crystal; space group; case; theory; remark; calculated smallest direct gap [eV]; experiment
AlB3P4; No. 12; two-dimensional structure, 2 layers; optB88-vdW; -; 0.372; -
Li2NbBiO6 (11-20) surface; No. 148; 5.2 Å film; HSE06@PBE; -; 2.731; -
Ge5STe4 (010) surface; No. 8; 4.1 Å film; HSE06@PBE; doubtful; 0.909; -
Pb3SeTe2 (10-10) surface; No. 164; 7.9 Å film; HSE06@PBE; -; 1.142; -
tetragonal barium peroxide (001) surface; -; 13.5 Å film; HSE06@PBE; -; 4.051; -
BaNCSCl (010) surface; No. 11; 7.0 Å film; DFT-PBE; -; 3.848; -
LaSH (100) surface; No. 129; 8.1 Å film; DFT-PBE; -; 1.302; -
In2GaP3; Imm2; (100) surface, 8.0 Å film; PW91; -; 1.380; -
TiSiN2O; No. 9; -; DFT (LDA); -; 2.385; -
InAlN2; No. 156; -; DFT (r2SCAN); -; 1.287; Al0.5In0.5N (alloy, wurtzite, P63mc): optical gap = 2.56 eV (film, sputtered on sapphire, degenerate n-type 10^20-10^21 cm-3, Burstein-Moss shifted)
HfSiO4; P21/c; (001) surface, 10.0 Å film; HSE06@PBE; -; 5.056; -
chalcopyrite silver gallium selenide (110) surface; No. 122; 8.4 Å film; HSE06@PBE; -; 2.368; bulk AgGaSe2 (chalcopyrite, I-42d): band gap = 1.83 eV (300 K)
Ga2Al3P2As3; Imm2; (100) surface, 6.0 Å film; DFT-PBE; -; 0.676; -
SnGeTe2 (010) surface; No. 8; 10.7 Å film; DFT (r2SCAN); -; 0.797; -
TiO2 (titanium dioxide); -; thin film exposing the (001) face, about 9 Å thick, with S for the outermost O; DFT-PBE; -; 0.728; -
MoCoSi (100) surface; No. 62; 6.0 Å film; DFT-PBE; doubtful: the gap is so narrow that the bands may be crossed or inverted; 0.098; -
SrPbTe2; No. 166; -; HSE06@PBE; -; 2.061; -
BiSbSTe2; R3m; -; HSE03; -; 0.615; -
Al2TeSe; No. 160; -; hybrid DFT (HSE06); -; 2.032; -
Pb3SnI8; P2/m; sheet, 1 layer; r2SCAN+D3(BJ); -; 2.746; -
zinc-blende SiGe (110) surface; -; 9.9 Å film, hydrogen-capped; DFT (r2SCAN); -; 1.350; -
BAlSb2 (11-20) surface; No. 160; 8.1 Å film; PBE+D4; -; 0.669; -
In2GaAs3 (11-20) surface; No. 156; 4.2 Å film; DFT (r2SCAN); -; 2.038; -
Hf3ZrSe8; No. 12; two-dimensional structure, 2 layers; PBE+D3(BJ); -; 0.366; -